First-principles data

| crystal | system | theory | remark | energy relative to bulk rutile (P42/mnm) and isolated H2O at 0 K [meV per cation] | energy of the parent bulk crystal relative to bulk rutile (P42/mnm) [meV per cation] |
|---|---|---|---|---|---|
| I41/amd TiO2 (anatase) as a freestanding (110) slab 12 cation layers thick | 1 H2O adsorbed on each surface per 25 Å² cell | r2SCAN+rVV10 | not checked against measurements; these methods wrongly put other TiO2 phases below rutile | 124.2 | -4.3 |